crystal, space group, case, method, result, experiment
orthorhombic UTl2O6, Pbcn, -, r2SCAN+rVV10, average volume per atom 14.2 Å3/atom, -
tetragonal Tl5Te2I, I4/mcm, -, r2SCAN+rVV10, bulk modulus 23 GPa, -
YbBeCl4, Pnna, -, HSE06, total magnetic moment per atom 0.00 μ_B/atom, -
Sc2Si5Sb3, Cmcm, no spin, r2SCAN+rVV10, average volume per atom 25.1 Å3/atom, -
orthorhombic ZrAsTe, Immm, -, r2SCAN+rVV10, total magnetic moment per atom 0.00 μ_B/atom, -
Ti16OsCu5Te2, P1, -, HSE06+D3, max. atomic moment 0.16 μB; magnetisation μ_0M 0.03 T, -
ZrMnAu2, P4/nmm, -, r²SCAN, decomposition energy (negative if stable) 40 meV atom⁻¹; cohesive energy 4.44 eV/atom; total density of states (TDOS) at E_F 0.41 per eV per atom, -
FePaO4, I41/amd, -, r²SCAN, G-modulus 55 GPa; elastic modulus 151 GPa, -
alpha-GeS, -, -, r2SCAN+rVV10, total magnetic moment per atom 0.00 μ_B/atom, -
rhombohedral Sn3Co2Te3, R-3, -, r²SCAN, density 7.46 g/cm³; decomposition energy (negative if stable) -14 meV atom⁻¹; cohesive energy 3.47 eV/atom, "CoSn1.5Te1.5 (alloy, trigonal, R-3): density 7.5 g/cm³ (calculated from X-ray cell)"
monoclinic Fe2NiLi2O5, C2/m, -, r2SCAN+U, formation energy -1.65 eV/atom, -
hexagonal Pd3Co2Ge3, P63/mcm, -, r²SCAN, average volume per atom 13.7 Å3/atom, -
orthorhombic MgB2C2, Pbcn, -, diffusion Monte Carlo on cohesion (with LDA's fixed nodes), DMC cohesive energy 5.93 eV/atom, -
monoclinic SnIn2O4, P21/c, -, r2SCAN+rVV10, formation energy -1.74 eV/atom, -
hexagonal Al2CuAgO4, P-6m2, -, r²SCAN, average volume per atom 10.5 Å3/atom, -
monoclinic VMnSe3F, Cm, -, r2SCAN+rVV10, density 5.30 g/cm³; decomposition energy (negative if stable) 37 meV atom⁻¹; cohesive energy 4.22 eV/atom; total density of states (TDOS) at E_F 0.35 per eV per atom, -